Calculated properties

Compound & Space group & Theory & Cell volume per atom [Å3/atom] \\
\hline
RbCsAg$_{2}$Au$_{2}$P$_{2}$ & C2, monoclinic & rev-vdW-DF2 & 32.6 \\
PbMgSSe & P$\bar{4}$m2, tetragonal & PET-OMAD-S (machine-learned potential) & 30.1 \\